nickel copper antimonide Ni5Cu2Sb in I4/mmm, 121Sb Mössbauer effect | r²SCAN | δ_IS (Sb, rel. to InSb): 3.29 mm/s | quadrupole coupling eQV_zz at the Sb site: 0.64 mm/s | EFG tensor eigenvalue V_zz for Sb: -1.45 ×10²¹ V/m² | asymmetry parameter of the electric field gradient at Sb: 0.00
hafnium palladium selenide Hf6PdSe2 in P-62m | r²SCAN | number of electrons in occupied 5d states per Hf atom: 3.1 | normalized first moment of the occupied Hf 5d projected density of states about E_F: -2.30 eV | number of electrons in occupied 4d states per Pd atom: 9.0 | normalized first moment of the occupied Pd 4d projected density of states about E_F: -4.76 eV | number of electrons in occupied 4p states per Se atom: 4.3 | normalized first moment of the occupied Se 4p projected density of states about E_F: -6.03 eV
titanium chromium silicide Ti2Cr3Si in P6_3/mmc | r²SCAN | net spin moment: 0.0 μB per atom
Sr-Ag-Au-Zn compound Sr2AgAu4Zn3 in P-4m2 | r²SCAN | V/N: 22 Å³ per atom
Sr3TiV2O9 in C2 | r²SCAN+U | net spin moment: 0.0 μB per atom
Cr-Pt-Cu-Ga compound CrPt4CuGa2 in P4/mmm | r²SCAN | calculated E_g^SOC: 0.00 eV
copper gold antimonide CuAuSb3 in P-6c2 | r²SCAN | ρλ product along the least favorable axis: 14.2 ×10⁻¹⁶ Ω m²
rubidium sodium vanadium fluoride Rb2NaVF6 in R-3m | HSE | calculated direct band gap: 3.70 eV
strontium manganese arsenide SrMnAs2 in P4/nmm | r²SCAN | avg. Bader charge (Sr): 1.42 e | avg. Bader charge (Mn): 0.74 e | avg. Bader charge (As): -1.08 e
thulium nickel arsenide Tm2NiAs2 in P6_3/mmc | r²SCAN | number of electrons in occupied 5d states per Tm atom: 2.1 | number of electrons in occupied 3d states per Ni atom: 9.0 | normalized first moment of the occupied Ni 3d projected density of states about E_F: -1.78 eV | number of electrons in occupied 4s states per As atom: 1.5 | normalized first moment of the occupied As 4s projected density of states about E_F: -11.42 eV | number of electrons in occupied 4p states per As atom: 3.9
Ba-Cu-Ga compound BaCu5Ga7 in Imm2 | r²SCAN | EFG tensor eigenvalue V_zz for Ba: 3.86 ×10²¹ V/m² | asymmetry parameter of the electric field gradient at Ba: 0.47 | Ba NQCC (absolute value): 22.0 MHz | max. NQR freq. (Ba): 11.4 MHz
ordered ZrGe0.5Si0.5Se in P-4m2 | r²SCAN | mean interband ε″ (800–2500 nm): 16